Pd4AgAuSn2 (P4/mmm, No. 123), 1 + 1 superlattice by r2SCAN meta-GGA → mass per unit volume 11.94 g/cm^3, mean NN distance 2.795 Å, cell parameter a 4.543 Å, c 6.523 Å, average distance from Au to its 8 nearest neighbors 2.799 Å, average distance from Ag to its 8 nearest neighbors 2.794 Å
K2InCuCl6 (Fm-3m, No. 225) by r2SCAN meta-GGA → mass per unit volume 3.088 g/cm^3, mean NN distance 2.698 Å, cell parameter a 10.03 Å, average distance from K to its 12 nearest neighbors 3.547 Å
IrRuO4 (P21/c, No. 14), 1 + 1 superlattice by r2SCAN meta-GGA → mass per unit volume 10.26 g/cm^3, mean NN distance 1.983 Å, cell parameter a 4.874 Å, b-axis lattice constant 4.873 Å, c 4.871 Å, lattice parameter β (conventional cell) 90.03 deg
In2TeSe (R3m) by r2SCAN meta-GGA → mass per unit volume 6.379 g/cm^3, mean NN distance 2.966 Å, cell parameter a 4.189 Å, c 22.41 Å, average distance from In to its 6 nearest neighbors 3.062 Å
RuC (P-6m2, No. 187) by r2SCAN meta-GGA → mass per unit volume 9.543 g/cm^3, mean NN distance 2.149 Å, cell parameter a 2.919 Å, c 2.666 Å, average distance from C to its 6 nearest neighbors 2.149 Å
TiGaRuIr (F-43m, No. 216), 1 + 1 superlattice by r2SCAN meta-GGA → mass per unit volume 12.19 g/cm^3, mean NN distance 2.630 Å, cell parameter a 6.073 Å, average distance from Ga to its 8 nearest neighbors 2.630 Å, average distance from Ti to its 8 nearest neighbors 2.630 Å
Rh2Cu3Ni3 (Pmmn), 2 + 2 superlattice by DFT (PBEsol) → mass per unit volume 10.20 g/cm^3, mean NN distance 2.508 Å, cell parameter a 3.594 Å, b-axis lattice constant 7.178 Å, c 7.224 Å, average distance from Ni to its 12 nearest neighbors 2.529 Å
Sc4Hf2TlIn (P4/mmm), 3 + 3 superlattice by r2SCAN meta-GGA → mass per unit volume 7.755 g/cm^3, mean NN distance 3.128 Å, cell parameter a 3.308 Å, c 50.26 Å, average distance from In to its 12 nearest neighbors 3.175 Å, average distance from Tl to its 12 nearest neighbors 3.186 Å
ordered NbAl0.5Ga0.5 (I-4m2, No. 119), 1 + 1 superlattice by r2SCAN meta-GGA → mass per unit volume 7.041 g/cm^3, mean NN distance 2.537 Å, cell parameter a 3.657 Å, c 19.93 Å, average distance from Ga to its 9 nearest neighbors 2.688 Å, average distance from Al to its 9 nearest neighbors 2.688 Å
Ni2ZnHgGa2 (Pmmm), 1 + 1 superlattice by r2SCAN meta-GGA → mass per unit volume 9.030 g/cm^3, mean NN distance 2.478 Å, cell parameter a 4.117 Å, b-axis lattice constant 4.333 Å, c 5.389 Å, average distance from Zn to its 10 nearest neighbors 2.703 Å
BaSrCoGe (Pm, No. 6), 2 + 2 superlattice by r2SCAN meta-GGA → mass per unit volume 4.491 g/cm^3, mean NN distance 2.814 Å, cell parameter a 9.890 Å, b-axis lattice constant 4.194 Å, c 13.00 Å, lattice parameter β (conventional cell) 102.2 deg
NbMoWAl (P4/mmm, No. 123), 2 + 2 superlattice by r2SCAN meta-GGA → mass per unit volume 10.36 g/cm^3
Ni4CuAgPb2 (Pmm2, No. 25), 1 + 1 superlattice by r2SCAN meta-GGA → mass per unit volume 11.73 g/cm^3, mean NN distance 2.605 Å, cell parameter a 4.364 Å, b-axis lattice constant 6.023 Å, c 4.417 Å, average distance from Cu to its 12 nearest neighbors 2.738 Å
AgAuO2 (P21/m, No. 11), 2 + 2 superlattice by r2SCAN+D3(BJ) → mass per unit volume 9.868 g/cm^3, mean NN distance 2.034 Å, cell parameter a 6.272 Å, b-axis lattice constant 3.049 Å, c 12.11 Å, lattice parameter β (conventional cell) 101.7 deg
ordered KZr0.5Ti0.5O3 (Cm, No. 8), 1 + 1 superlattice by HSE06 hybrid DFT → mass per unit volume 3.888 g/cm^3, mean NN distance 1.963 Å, cell parameter a 10.64 Å, b-axis lattice constant 4.085 Å, c 7.052 Å, lattice parameter β (conventional cell) 119.2 deg
Sc2ZnSe (Cmcm, No. 63) by r2SCAN meta-GGA → mass per unit volume 4.878 g/cm^3, mean NN distance 2.680 Å, cell parameter a 3.824 Å, b-axis lattice constant 21.31 Å, c 3.915 Å, average distance from Se to its 6 nearest neighbors 2.749 Å
InSb2 (P6/mmm, No. 191) by r2SCAN meta-GGA → mass per unit volume 7.089 g/cm^3, mean NN distance 3.185 Å, cell parameter a 5.476 Å, c 3.232 Å, average distance from In to its 14 nearest neighbors 3.505 Å
BaCo2GaAs (Cmme, No. 67), 2 + 2 superlattice by DFT (PBEsol) → mass per unit volume 6.948 g/cm^3, mean NN distance 2.503 Å, cell parameter a 5.662 Å, b-axis lattice constant 12.04 Å, c 11.21 Å, average distance from Ga to its 4 nearest neighbors 2.350 Å
ordered GaSe0.5S0.5 (P63mc, No. 186) by r2SCAN+D3(BJ) → mass per unit volume 4.526 g/cm^3, mean NN distance 2.392 Å, cell parameter a 3.666 Å, c 15.79 Å, average distance from Se to its 3 nearest neighbors 2.429 Å
Mo4IrRhCo2 (P4/nmm), 2 + 2 superlattice by r2SCAN meta-GGA → mass per unit volume 12.08 g/cm^3, mean NN distance 2.675 Å, cell parameter a 3.783 Å, c 15.31 Å, average distance from Rh to its 12 nearest neighbors 2.684 Å, average distance from Ir to its 12 nearest neighbors 2.688 Å
ordered LuTa0.5Nb0.5O4 (P-1, No. 2), 2 + 2 superlattice by HSE06 hybrid DFT → mass per unit volume 8.756 g/cm^3, mean NN distance 1.944 Å, cell parameter a 6.441 Å, b-axis lattice constant 6.443 Å, c 7.579 Å, average distance from Ta to its 4 nearest neighbors 1.895 Å
InBi (P21/m, No. 11), 2 + 2 superlattice by DFT (PBEsol) → mass per unit volume 9.208 g/cm^3, mean NN distance 3.126 Å, cell parameter a 4.840 Å, b-axis lattice constant 4.952 Å, c 4.872 Å, lattice parameter β (conventional cell) 90.14 deg
Ti4Ga2GeC (P-6m2, No. 187), 2 + 2 superlattice by r2SCAN meta-GGA → mass per unit volume 5.714 g/cm^3, mean NN distance 2.510 Å, cell parameter a 3.024 Å, c 30.49 Å, average distance from C to its 6 nearest neighbors 2.097 Å, average distance from Ge to its 6 nearest neighbors 2.748 Å
MnPd2Si (Cmcm, No. 63) by DFT (PBEsol) → mass per unit volume 8.686 g/cm^3, mean NN distance 2.480 Å, cell parameter a 3.233 Å, b-axis lattice constant 9.881 Å, c 7.081 Å, average distance from Si to its 11 nearest neighbors 2.652 Å
Zr2PtCo3Si2Ge2 (Pm), 2 + 2 superlattice by r2SCAN meta-GGA → mass per unit volume 8.686 g/cm^3, mean NN distance 2.380 Å, cell parameter a 7.787 Å, b-axis lattice constant 3.887 Å, c 9.547 Å, lattice parameter β (conventional cell) 90.11 deg
NiPtAl4 (P4/mmm, No. 123), 1 + 1 superlattice by r2SCAN meta-GGA → mass per unit volume 6.249 g/cm^3, mean NN distance 2.467 Å, cell parameter a 4.057 Å, c 5.839 Å, average distance from Pt to its 8 nearest neighbors 2.549 Å, average distance from Ni to its 8 nearest neighbors 2.451 Å
Ca4Co3Ir3Pb2 (R-3m, No. 166), 1 + 1 superlattice by DFT (PBEsol) → mass per unit volume 9.849 g/cm^3, mean NN distance 2.802 Å, cell parameter a 5.435 Å, c 26.26 Å, average distance from Ir to its 6 nearest neighbors 2.738 Å, average distance from Co to its 6 nearest neighbors 2.681 Å
Ba2SbSnAs (P21/m) by r2SCAN meta-GGA → mass per unit volume 5.000 g/cm^3, mean NN distance 2.938 Å, b-axis lattice constant 4.668 Å, lattice parameter β (conventional cell) 108.2 deg, nearest-neighbor distance averaged over As atoms 2.683 Å
Sc4BC (Imma, No. 74), 1 + 1 superlattice by r2SCAN meta-GGA → mass per unit volume 2.949 g/cm^3, mean NN distance 2.316 Å, cell parameter a 6.754 Å, b-axis lattice constant 6.819 Å, c 9.911 Å, average distance from C to its 6 nearest neighbors 2.301 Å
NbTaGa (P63/mmc, No. 194) by r2SCAN meta-GGA → mass per unit volume 11.30 g/cm^3, mean NN distance 2.689 Å, cell parameter a 4.632 Å, c 5.436 Å, average distance from Ga to its 11 nearest neighbors 2.860 Å
ordered Ta0.5Nb0.5Au4Ag (P4/mmm, No. 123), 2 + 2 superlattice by r2SCAN meta-GGA → mass per unit volume 16.36 g/cm^3
TaTiSi2 (P21/m, No. 11), 4 + 4 superlattice by r2SCAN meta-GGA → mass per unit volume 7.925 g/cm^3, mean NN distance 2.481 Å, cell parameter a 6.472 Å, b-axis lattice constant 3.698 Å, c 9.979 Å, lattice parameter β (conventional cell) 90.02 deg